{"formula": "AgIBr", "sg": "P-1", "xc": "DFT (LDA)", "formation energy [eV/atom]": -0.2}
{"formula": "orthorhombic Pb2SiSe4", "sg": "Pnma, No. 62", "xc": "r2SCAN+rVV10", "formation energy [eV/atom]": -0.6}
{"formula": "tetragonal CsTaO3", "sg": "P4/nmm, No. 129", "xc": "DFT (r2SCAN)", "formation energy [eV/atom]": -2.8}
{"formula": "rock-salt YTe", "sg": "Fm-3m, No. 225", "xc": "DFT (r2SCAN)", "formation energy [eV/atom]": -1.5}
{"formula": "monoclinic WOSCl", "sg": "C2, No. 5", "xc": "r2SCAN+rVV10", "formation energy [eV/atom]": -1.5}
{"formula": "NaInBr2", "sg": "R-3m", "xc": "r2SCAN+rVV10", "formation energy [eV/atom]": -1.2}
{"formula": "tetragonal TlPbSe2", "sg": "I-42m, No. 121", "xc": "DFT (r2SCAN)", "formation energy [eV/atom]": -0.4}
{"formula": "orthorhombic IrAs", "sg": "Pnma, No. 62", "xc": "DFT (r2SCAN)", "formation energy [eV/atom]": -0.2}
{"formula": "rhombohedral Zn3SiO5", "sg": "R3m, No. 160", "xc": "DFT (r2SCAN)", "formation energy [eV/atom]": -2.0}
{"formula": "SrZnVO4(OH)", "sg": "P212121", "xc": "r2SCAN+rVV10", "formation energy [eV/atom]": -2.5}
{"formula": "tetragonal SrPd2Tl2", "sg": "I4/mmm, No. 139", "xc": "DFT-PBEsol", "formation energy [eV/atom]": -0.4}
{"formula": "Li5AsSe4Br2", "sg": "Amm2", "xc": "hybrid DFT (HSE06)", "formation energy [eV/atom]": -1.1}
{"formula": "triclinic CuNbO3F", "sg": "P-1, No. 2", "xc": "DFT (r2SCAN)", "formation energy [eV/atom]": -2.3}
{"formula": "trigonal Li8AlN", "sg": "P3m1, No. 156", "xc": "DFT (r2SCAN)", "formation energy [eV/atom]": -0.3}
{"formula": "monoclinic Y2C2S", "sg": "C2/m, No. 12", "xc": "r2SCAN+rVV10", "formation energy [eV/atom]": -1.3}
{"formula": "monoclinic Nb2O5", "sg": "C2, No. 5", "xc": "hybrid DFT (HSE06)", "formation energy [eV/atom]": -2.7, "experimental value": "Nb2O5 (monoclinic): formation enthalpy = -1897 kJ/mol (298 K)"}
{"formula": "K3BP2", "sg": "P21/c", "xc": "r2SCAN+rVV10", "formation energy [eV/atom]": -0.5}
{"formula": "rhombohedral K2NaCu3As2", "sg": "R-3m, No. 166", "xc": "DFT (r2SCAN)", "formation energy [eV/atom]": -0.3}
{"formula": "tetragonal KAgMg2F6", "sg": "I-42m, No. 121", "xc": "DFT (r2SCAN)", "formation energy [eV/atom]": -3.2}
{"formula": "monoclinic CuTh2Te6", "sg": "Pm, No. 6", "xc": "r2SCAN+rVV10", "formation energy [eV/atom]": -1.0}
{"formula": "monoclinic Li2PtP2", "sg": "P21/c, No. 14", "xc": "DFT (r2SCAN)", "formation energy [eV/atom]": -0.9}
{"formula": "ZrTiAl4", "sg": "R-3m", "xc": "DFT (r2SCAN)", "formation energy [eV/atom]": -0.5}
{"formula": "rhombohedral Li4SrP2", "sg": "R-3m, No. 166", "xc": "DFT (r2SCAN)", "formation energy [eV/atom]": -1.0}
{"formula": "orthorhombic K2WS4", "sg": "Pnma, No. 62", "xc": "r2SCAN+rVV10", "formation energy [eV/atom]": -1.1}
{"formula": "rhombohedral Zn2ScNbO6", "sg": "R3, No. 146", "xc": "DFT (r2SCAN)", "formation energy [eV/atom]": -2.6}
{"formula": "trigonal PbSiP", "sg": "P-3m1, No. 164", "xc": "optB86b-vdW", "formation energy [eV/atom]": -0.1}
{"formula": "LiCa3N", "sg": "P63/mmc", "xc": "r2SCAN+rVV10", "formation energy [eV/atom]": -0.5}
{"formula": "Na2MgTiS4", "sg": "Pc", "xc": "DFT (r2SCAN)", "formation energy [eV/atom]": -1.5}
{"formula": "hexagonal BaInSn", "sg": "P63mc, No. 186", "xc": "hybrid DFT (HSE06)", "formation energy [eV/atom]": -0.6}
{"formula": "hexagonal La3Au2Sb3", "sg": "P-6m2, No. 187", "xc": "r2SCAN+rVV10", "formation energy [eV/atom]": -1.2}
{"formula": "tetragonal Zr2Ta5In", "sg": "P4/mmm, No. 123", "xc": "DFT-PBEsol", "formation energy [eV/atom]": -0.1}
{"formula": "LiMgIn", "sg": "Pmma", "xc": "DFT-PBEsol", "formation energy [eV/atom]": -0.2}